Calculated properties

LAK on r²SCAN geometries run on InGaZnO4 with an amorphous structure, O atom (bonded to 1 In, 1 Ga and 2 Zn; 3.50 Å from the defect) at an O vacancy holding one H (charge -1; as H on metal; the missing O was bonded to 1 In, 1 Ga and 1 Zn; nearest metals Ga at 1.4 Å, In at 1.7 Å, Zn at 2.2 Å, Zn at 3.3 Å and In at 3.5 Å) (remark: such values missed their lab check; a learned potential made the glass; metals trap two of the electrons, and in HSE06 such forms are almost never as stable as charge +1) finished: quadrupole coupling C_Q of ¹⁷O = 2.32 MHz